crystal & symmetry & system & method & remark & result \\
\hline
RhTi & P-6m2 & (11-20) surface, slab thickness = 5.7 Å & PBEsol & - & electronic density of states near the Fermi level (within about 0.2 eV) 1.051 states/eV per atom \\
NbWMo & Fmm2 & - & LDA & - & electronic density of states near the Fermi level (within about 0.2 eV) 0.484 states/eV per atom; average Fermi velocity 8.284 10⁵ m/s \\
TiAuCu2 & P4/mmm & - & PBE & - & electronic density of states near the Fermi level (within about 0.2 eV) 0.786 states/eV per atom; average Fermi velocity 2.617 10⁵ m/s; spin polarization near the Fermi level 24.85 %; max. atomic spin moment ms 0.323 μB \\
NiO & Fm-3m & (001) surface, 10.2 Å film & PBE & not the ground state; doubtful & electronic density of states near the Fermi level (within about 0.2 eV) 0.743 states/eV per atom; spin polarization near the Fermi level -20.12 %; max. atomic spin moment ms 1.148 μB \\
CrWSi4 & C2/m & (100) surface, slab thickness = 7.7 Å & PBE & doubtful & electronic density of states near the Fermi level (within about 0.2 eV) 0.623 states/eV per atom \\
BiPtHf & I4mm & - & PBE & - & electronic density of states near the Fermi level (within about 0.2 eV) 0.460 states/eV per atom; average Fermi velocity 6.327 10⁵ m/s; VRH shear modulus G 30.38 GPa; Young's modulus (Voigt–Reuss–Hill average) 81.34 GPa; elastic tensor component C11 155.9 GPa; elastic tensor component C12 64.89 GPa \\
AuCoGeSi & Pmn21 & (100) surface, slab thickness = 3.6 Å & RPBE & - & electronic density of states near the Fermi level (within about 0.2 eV) 0.725 states/eV per atom \\
AlInSe2Te & Cm & two-dimensional crystal, layer count 2 & PBEsol+D3 & - & electronic density of states near the Fermi level (within about 0.2 eV) 0.129 states/eV per atom \\